First-principles data

Within r2SCAN meta-GGA, an O atom (bonded to 1 Ga and 2 Zn; 2.93 Å from the defect) at interstitial H (charge -1; as H on metal; nearest metals Zn at 1.7 Å, In at 1.9 Å, Ga at 3.1 Å, Ga at 3.4 Å and Zn at 3.4 Å) in amorphous InGaZnO4 of low density (5.53 g/cm³) (remark: not checked against measurements; a learned potential made the glass; usually not the lowest form at this charge; without the cell's charged background, about 0.2 eV higher per unit of positive charge; with the core hole its sign may differ) is found to have an initial-state O 1s binding energy relative to the average for oxygen in the defect-free film of -0.64 eV and an initial-state O 1s core-level binding energy shift relative to the same atom in the defect-free structure of -0.17 eV.
Within PBE0-D3(BJ)/SMD//B3LYP-D4 with no outer waters, [MoO<sub>4</sub>]2- + HF = [MoO<sub>3</sub>F(OH)]2- (aqueous) (remark: not checked against measurements, and ωB97M-V/SMD's mean absolute error on binding constants is 8.1 log units) is found to have a base-10 logarithm of the equilibrium constant at 25 °C of 0.8.
SiMe3Cl adsorbed on bare θ-TaN(0001), ending in Ta (coverage 1.12 per nm², reacted: split into SiC2H6 (on Ta), CH3 (on Ta) and Cl (on Ta), 1 Si-C and 1 Si-Cl bonds opened) was studied in vdW-DF2 (remark: the same calculation in r2SCAN+rVV10 missed its lab check; the surface is metastable, as it has a lower form; other products may be lower), where its reactive adsorption energy E<sub>ads</sub> vs. gas-phase adsorbate (more negative = stronger binding) equals -1.87 eV.
Within BEEF-vdW on rescaled rev-vdW-DF2 geometries, S in place of one Al atom 5.4 Å below the Al-terminated Al3Ti(110) surface (remark: the same calculation in rev-vdW-DF2 missed its lab check on pure metals; not fully relaxed) is found to have a substitution energy ΔE<sub>sub</sub> (S reservoir: H<sub>2</sub>S gas minus H<sub>2</sub>, Al reservoir: solid Al) of 0.39 eV.